Computed values

formula	system	theory	remark	result
free pair of neutral oxygen and krypton atoms	lowest state found, referenced to the free atoms	scalar-relativistic r2SCAN	not checked against measurements	interaction energy (0.15 Å apart) 9611.1 eV; interaction energy (0.2 Å apart) 5568.0 eV; interaction energy (0.25 Å apart) 3593.0 eV; interaction energy (0.3 Å apart) 2383.3 eV; interaction energy (0.35 Å apart) 1625.1 eV; interaction energy (0.4 Å apart) 1141.8 eV
gas-phase reaction Zr(NMe2)4(NHMe2) → Zr(NMe2)4 + HNMe2	-	r2SCAN-D4//PBE0-D3(BJ)	not checked against measurements	bond dissociation enthalpy at 298 K 53.5 kJ/mol
protolytic elimination of HF from SiF<sub>4</sub> + HCOOH to form SiF<sub>3</sub>OCHO in the gas phase	-	ωB97X-D3(BJ)	-	activation entropy at 298 K and 1 bar (from separated reactants, singlet path) -162.8 J/(mol K); zero-point contribution to the activation enthalpy (from separated reactants, singlet path) -0.4 kJ/mol
methyl-functionalized amorphous SiO<sub>2</sub> (model of SiOCH) with 2.8 Si-CH<sub>3</sub>/nm² and 1.4 OH/nm²	acetone adsorbed, A = 1.45 nm² per cell	HSE06-D3(BJ)//r2SCAN+rVV10	not checked against measurements; one patch of a glass that a learned potential made; the slab may have a lower form	molecular adsorption energy (negative if bound) -0.86 eV
reaction C<sub>3</sub>F<sub>6</sub>(g) → CF<sub>2</sub>CFCF<sub>2</sub>(g) + F(g)	parent molecule: hexafluoropropene	CCSD(T)//ωB97X-D3(BJ)	not checked against measurements	bond dissociation energy at 0 K 5.12 eV
thermal ALD of Ni2Si on Ni-terminated δ-Ni2Si(100) (axes b < a < c) from Ni(iPr-dad)2, then SiH3CH3	doses: 10 Pa for 2 s then 100 Pa for 10 s, with 5 s purges, iPr-dad: 1,4-diisopropyl-1,4-diazabutadiene	a mean-field microkinetic model on rev-vdW-DF2 (worse than guessing on published processes)	this model missed its lab check; growth from the precursor alone may be false; the model has no sink for the precursor's carbon, so any that stays limits growth; saturation is unsure, as dense layers rebuild the surface; no growth of Ni2Si, with solid C favoured; that may be false, as this functional puts deposition too far uphill	net Ni growth per cycle (400 °C) 0.00 atoms/nm²; net Si growth per cycle (400 °C) 0.00 atoms/nm²
In-Ga-O in the amorphous phase (In:Ga at. ratio 1:2)	O atom (bonded to 1 In and 2 Ga; 3.46 Å from the defect) at an O vacancy holding one H (charge +1; as H on metal; the missing O was bonded to 1 In and 3 Ga; nearest metals Ga at 2.1 Å, Ga at 2.1 Å, In at 2.2 Å, Ga at 2.4 Å and Ga at 3.2 Å)	LAK on r2SCAN geometries	such values missed their lab check; a learned potential made the glass	quadrupole coupling C_Q of ¹⁷O 5.11 MHz
gas-phase dissociative attachment (e + SiCl(OH)<sub>3</sub> → OH + SiCl(OH)<sub>2</sub>⁻)	-	r2SCAN-D4//ωB97X-D3(BJ)	not checked against measurements	thermochemical threshold energy at 0 K 3.72 eV